r2SCAN predicts that hexagonal GaS has a computed minimum direct band gap of 2.36 eV. Experimentally, it has a smallest direct gap of 3.1 eV (hexagonal layered). r2SCAN gives AlSb in No. 8 (carriers: holes, per-atom: 0.1) a superconducting critical temperature T$_{c}$ at a hole concentration of 0.1 per atom in r2SCAN of 3.8 K, an anisotropic T$_{c}$ at a doping of 0.1 holes per atom (r2SCAN) of 4.0 K, a r2SCAN λ$_{ep}$ at a hole doping of 0.1 h⁺/atom of 0.71 and a r2SCAN logarithmically averaged phonon energy ħω_log at a doping of 0.1 holes per atom of 10.6 meV.